We ran ωB97M-V//r2SCAN+rVV10 with a CCSD(T) cluster correction on the reaction SiHCl3(g) + H* → SiHCl2* + HCl(g) (exchange with a surface group; the two bonds swap partners) at a surface Si atom at a step's edge on H-terminated Si(001)-(2×1) with nonrebonded SB steps (4.73 nm² cell) (remark: not checked against measurements) and found that its adsorption energy prior to reaction, negative for binding is -0.38 eV, its E_rxn (separated products vs. separated reactants) is 0.76 eV, its E(adsorbed products) − E(separated reactants), before desorption is 0.53 eV and its desorption energy of the gas-phase product is 0.23 eV.